rev-vdW-DF2 gives Ge4Se3Te (Pm) (-1.2% biaxial strain in the (001) plane) a volume per atom of 24.4 Å3/atom.
DFT (PBE) predicts that Sc4In3N7 (R-3m) (R-3m order with 29% unlike pairs) has a configurational energy relative to the ordered R-3m structure containing 14% unlike pairs of 8.861 meV per atom.
DFT (r2SCAN) predicts that Rb2CsScF6 (I4/m) (-1.2% biaxial strain in the (110) plane) (remark: doubtful) has an orientationally averaged effective hole mass (harmonic average) of 3.516 m_e.
DFT (PBEsol) predicts that Al3AgSn (Cm) (at 5 GPa) has a lattice constant a of 5.113 Å, a b of 2.994 Å, a lattice parameter c of 11.51 Å, a volumetric mass density of 5.838 g cm⁻³, an average distance from each atom to its closest neighbor of 2.768 Å and a smallest first-neighbour distance of aluminum of 2.692 Å.